compound & case & method & remark & Bader charge on Ru in the ground state [e] & final-state Bader charge of Ru, including the core-hole charge [e] \\
\hline
bare Ru(0001) & surface Ru atom (bonded to 9 Ru, and to N of the adsorbate; 0.1 Å above the adsorbate-free surface's top heavy atom) beside reacted N2O (split into N2 (on Ru) and O (on Ru)), coverage 0.99 per nm² & r2SCAN on r2SCAN+rVV10 geometries & other products may be lower & 0.12 & -0.16 \\
bare RuAl(110) surface & surface Ru atom (bonded to 6 Al and 4 Ru, and to F of the adsorbate; level with the adsorbate-free surface's top heavy atom; one of 2 alike) beside reacted SF6 (split into F3S (on Ru), 2 × F (on Al and Ru) and F (on Al)), adsorbed at a surface density of 1.00 × 10¹⁴ per cm² & r2SCAN on r2SCAN+rVV10 geometries & other products may be lower & -1.41 & -1.30 \\